First-principles data

[HSE06] 4H-silicon carbide, Ga-on-Si substitution neighboring a P-on-Si substitution (Ga(Si)–P(Si)), charge-state-specific ground-state geometry (remark: not checked against measurements): lowest principal value of the elastic dipole (positive if it expands the crystal) (charge 0) = 1.8 eV, middle principal value of the elastic dipole (positive if it expands the crystal) (charge 0) = 2.4 eV, highest principal value of the elastic dipole (positive if it expands the crystal) (charge 0) = 2.7 eV